{"formula": "reactant complex (RC) of the silylation RuF₅(g) + Si₂Cl₆(g) → Ru(SiCl₃)F₄(g) + SiCl₃F(g)", "case": "quartet", "xc": "ωB97X-D3(BJ)", "Ru-F internuclear distance for the bond broken in going from reactants to products [Å]": 1.86, "Mayer bond index of the Ru-F bond that the reaction cleaves": 0.74, "length of the silicon–silicon bond that breaks during the reaction [Å]": 2.33, "Mayer bond order of the Si-Si bond cleaved in the reaction": 0.89, "d(Ru–Si) for the bond formed by the reaction [Å]": 3.67, "Mayer bond order (MBO) of the Ru–Si bond created during the reaction": 0.00}
{"formula": "gas-phase protonolysis TS for RuOF₄ + CH₃OH → RuO(CH₃O)F₃ + HF", "case": "singlet path", "xc": "ωB97X-D3(BJ)", "r_Ru–F (breaking bond) [Å]": 2.13, "Ru–F Mayer BO (bond being broken)": 0.47, "r_H–O (breaking bond) [Å]": 1.18, "H–O Mayer BO (bond being broken)": 0.50, "Ru-O distance (forming bond) [Å]": 2.01, "Ru–O Mayer bond order (forming bond)": 0.67}
{"formula": "the gas-phase reaction Ru(cyclo[CHCHCHCHN])(EtCp) + SiF(OSiH3)3 → Ru(cyclo[CHCHCHCHN])F + Si(OSiH3)3(cyclo[C(CH2CH3)CHCHCHCH])", "case": "second reactant: a molecular model of a fluoride; surface modeled: silica", "xc": "ωB97X-D3(BJ)", "length of the newly formed Ru–F bond in the first product [Å]": 1.89, "MBO of the newly formed Ru–F bond in product 1": 0.69, "Hirshfeld atomic charge of ruthenium in product 1 [e]": 0.43, "Si–C internuclear separation for the new bond in the second-listed product [Å]": 1.88, "MBO(Si–C) for the new bond in the second product": 0.92, "Hirshfeld partial charge on Si at the reaction center of the second product [e]": 0.55}
{"formula": "product complex for the gas-phase ligand-exchange reaction RuF₅ + Al(C₂H₅)₃ → Ru(C₂H₅)F₄ + Al(C₂H₅)₂F", "case": "quartet", "xc": "ωB97X-V", "Ru-F internuclear distance for the bond broken in going from reactants to products [Å]": 3.80, "Mayer bond index of the Ru-F bond that the reaction cleaves": 0.00, "Al-C internuclear distance for the bond broken in going from reactants to products [Å]": 3.60, "Mayer bond index of the Al-C bond that the reaction cleaves": 0.00, "d(Ru–C) for the bond formed by the reaction [Å]": 2.03, "Mayer bond order (MBO) of the Ru–C bond created during the reaction": 1.05}